the (21-33) twin boundary in AlB2-type TiB2 was studied in r2SCAN, where its distance of closest approach between B atoms equals 1.68 Å, its d_min(B-Ti) equals 2.22 Å and its distance of closest approach between Ti atoms equals 2.80 Å.
Within rev-vdW-DF2, orthorhombic SiB3 (Imma) is found to have a closest B–B separation of 1.718 Å, a shortest B-Si interatomic distance of 1.975 Å and a closest Si–Si separation of 2.343 Å.
Within rev-vdW-DF2, hexagonal VB2 is found to have a closest B–B separation of 1.726 Å, a shortest B-V interatomic distance of 2.293 Å and a closest V–V separation of 2.989 Å.
orthorhombic CoB (Pnma) was studied in rev-vdW-DF2, where its closest B–B separation equals 1.842 Å, its shortest B-Co interatomic distance equals 2.076 Å and its closest Co–Co separation equals 2.573 Å.